Simulation summary

compound  symmetry  case  method  density of states within about 0.4 eV of the Fermi energy [states/eV per atom]
IrSnSe4  C2/m  selenium-site sulfur (S_Se) (next to 1 Ir and 2 Sn), substitution level 1/24  optB88-vdW  0.605